At the r2SCAN+rVV10 level, a shorted capacitor of polar (Pca21) Hf0.5Zr0.5O2 (111) between Pt(111) electrodes (6 cation planes thick, ordered alloy, fcc Pt strained to fit the film, abrupt single-domain model, polarization counted from cubic fluorite, with Nb in place of all the outermost cations and 1/2 O added for each outermost cation at its top interface, polarized away from the top interface, at the interface that the polarization points away from) (remark: not checked against measurements; an electrode reconstructed; the film reconstructed here) shows a number of contacts from film O to electrode Pt, normalized by interface area of 6.6 per nm², a d_min(O_film–Pt_electrode) of 2.02 Å, a mean contact distance between the film's oxygen and the electrode's platinum atoms of 2.08 Å, a number of contacts from film Nb to electrode Pt, normalized by interface area of 2.2 per nm², a d_min(Nb_film–Pt_electrode) of 3.54 Å and a mean contact distance between the film's niobium and the electrode's platinum atoms of 3.54 Å.